Crystal, Symmetry, Case, Functional, Remark, Result
BeY3CrS7, P63, -, PBEsol+SOC, not the ground state, "largest spin moment on one atom 2.793 μB; largest orbital moment on one atom, in size 0.015 μB"
scheelite-type BaWO4, I41/a, "Lu substituting for Ba, 1 in 4", TASK, -, largest spin moment on one atom 0.529 μB
La6Ni2In2SbS13, P3, -, r2SCAN+rVV10, not the ground state, largest spin moment on one atom 1.410 μB
Mg2VI6, C2/m, -, EV93, -, largest spin moment on one atom 2.638 μB